| crystal | symmetry | theory | density of states within about 0.2 eV of the Fermi level [states/eV per atom] |
|---|---|---|---|
| ordered GaP0.5Sb0.5 | P3m1 | r²SCAN | 0.030 |